formula  space group  case  method  remark  result
amorphous In-Zn oxide (In:Zn = 1:5)  -  O atom (bonded to 3 In and 1 Zn; to 3 In and 2 Zn without the defect; 2.49 Å from the defect) at interstitial H (charge -1; as H on metal; nearest metals Zn at 1.7 Å, Zn at 1.9 Å, In at 2.5 Å, Zn at 2.6 Å and Zn at 2.7 Å)  LAK on r2SCAN geometries  such values missed their lab check; a learned potential made the glass; usually not the lowest form at this charge  ¹⁷O C_Q -1.78 MHz
amorphous Si3N4 with 4.3×10¹⁴ cm⁻² NH2 and 4.3×10¹⁴ cm⁻² NH  -  reaction [CH3O3S]* + Hf(NMe2)4 → NMe2* + [CH3O3S]Hf(NMe2)3 (Hf(NMe2)4 = tetrakis(dimethylamido)hafnium) at a full inhibitor layer of methanesulfonic acid (bound by MeSO3H + NH2* → CH3SO3* + NH3; 3.4 per nm²), cell footprint 1.16 nm²  r2SCAN+rVV10  not checked against measurements; a higher saddle may lie on the way; an unconfirmed saddle; its edge-sharing tetrahedra may be unusually reactive; one patch of a glass that a learned potential made; the slab has a lower form  ΔE‡ relative to the separated reactants 2.80 eV; activation barrier from the adsorbed state 3.65 eV
Ru  P63/mmc  free-standing 0.64 nm thick (0001) film, 3 atomic layers, with 7.9 Cl atoms/nm² adsorbed in an ordered layer on the top face  RPBE on rescaled r2SCAN geometries  -  DOS at EF per conductor atom 0.850 states/(eV atom)
O vacancy with added N near the amorphous SiO2/amorphous InGaZnO4 interface  -  0.3 Å into the a-SiO2 from interface 1  HISS  one site in one model; not checked against measurements  binding energy of N relative to a free N atom (positive if bound), charge state 0 before and after binding 5.06 eV